Simulation summary

V6Ga2C (I4/mmm) by r2SCAN => interband ε2 (3 eV) 21, interband ε2 (5 eV) 10
Y2Ni3CuAs4 (P-4m2) by r2SCAN => interband ε2 (0.5 eV) 53, interband ε2 (0.75 eV) 46, interband ε2 (1 eV) 28, interband ε2 (1.25 eV) 18, interband ε2 (1.5 eV) 16, interband ε2 (2 eV) 18
Hf4ZnSnC2 (No. 187) by r2SCAN => interband ε2 (3 eV) 10, interband ε2 (5 eV) 8.9
TiNbP2 (No. 164) by r2SCAN => interband ε2 (0.5 eV) 67, interband ε2 (0.75 eV) 34, interband ε2 (1 eV) 30, interband ε2 (1.25 eV) 28, interband ε2 (1.5 eV) 27, interband ε2 (2 eV) 20